With DFT-HSE06, we obtain for the complex formed by a vacant Ge site and a vacant Si site (VGe–VSi) in zincblende SiGe (F-43m, #216) (an ordered alloy, charge +1, spin 1/2, about Cs symmetry, nucleus: Si with 4 Ge at 2.40 to 2.41 Å, 3.92 Å from the atom with the most spin) (remark: the isotropic part lacks core polarization) an A_iso(²⁹Si) of -26.5 MHz and an A_dip(²⁹Si) (A∥ = A_iso + 2A_dip) of -4.32 MHz.

Calculations on F on O's site next to N on O's site in monoclinic HfO2 (P21/c) (charge -1, spin 1/2, on the O site with 4 Hf at a mean 2.20 Å and the O site with 3 Hf at a mean 2.08 Å, about C1 symmetry) with DD-PBE0 on HSE06 geometries yield a combined contribution of all fluorine atoms to the net spin magnetisation of 0.01 electrons, a combined contribution of all hafnium atoms to the net spin magnetisation of 0.63 electrons, a combined contribution of all nitrogen atoms to the net spin magnetisation of 0.00 electrons and a combined contribution of all oxygen atoms to the net spin magnetisation of 0.35 electrons.